Calculated properties

Task: estimate the HSE06 result for Bi on Y's site in YAG (Y3Al5O12) (space group Ia-3d).
Answer: emission width at 300 K (electron capture at charge +1) 0.66 eV

Q: What does HSE06 give for the point defect Rh_Ga in AlGa3P4 (space group P-43m, No. 215) (an ordered alloy) (remark: a lower state may be missing)?
A: The emission width at 300 K (electron capture at charge +1) is 0.28 eV.

Task: estimate the HSE06 result for the point defect Bi_Mg in CdMg3Te4 (space group P-43m, No. 215) (an ordered alloy).
Answer: emission width at 300 K (hole capture at charge 0) 0.49 eV

Q: What does HSE06 give for interstitial Pt in tetragonal BaTiO3 (space group P4mm) (remark: the perfect host is probably unstable at 0 K; a lower state may be missing; this method missed its lab check on levels)?
A: The emission width at 300 K (electron capture at charge +3) is 0.70 eV.